Simulation summary

Within DFT-r2SCAN, gallium monoarsenide (F-43m, #216) (under equibiaxial tensile strain in the (100) plane, relaxed along the normal) is found to have a Ga-As bond length (most elongated bond) under a biaxial strain of 10% of 2.553 angstrom, a Ga-As bond length (most elongated bond) under a biaxial strain of 12% of 2.573 angstrom, a Ga-As bond length (most elongated bond) under a biaxial strain of 14% of 2.592 angstrom, a Ga-As bond length (most elongated bond) under a biaxial strain of 16% of 2.611 angstrom, a Ga-As bond length (most elongated bond) under a biaxial strain of 18% of 2.628 angstrom and a Ga-As bond length (most elongated bond) under a biaxial strain of 20% of 2.643 angstrom.